DFT-r2SCAN run on actinium zinc vanadium nitride (AcZn2VN4) [I-42m], uniaxial [001] strain of -1% finished: static dielectric constant κ = 21.4
GAM run on strontium dioxide (SrO2) [Cmcm], uniaxial ε_[100] = -3%, ε⊥ = 0 finished: static dielectric constant κ = 7.0
DFT-PBEsol run on calcium gold nitride (Ca2AuN) [R-3m] (remark: doubtful) finished: static dielectric constant κ = 20.9
DFT-r2SCAN run on BaMgOS [P6_3mc] finished: static dielectric constant κ = 9.2
r²SCAN+D3(BJ) run on rubidium palladium fluoride (Rb2PdF6) [P-3m1] finished: static dielectric constant κ = 5.3
DFT-PBEsol run on Ca4As2BrI [R-3m] finished: static dielectric constant κ = 13.3
DFT-PBEsol run on indium aluminum nitride (InAl2N3) [P3m1] (remark: doubtful) finished: static dielectric constant κ = 10.2
DFT-PBEsol run on magnesium zinc selenide (MgZn2Se3) [Imm2] finished: static dielectric constant κ = 9.2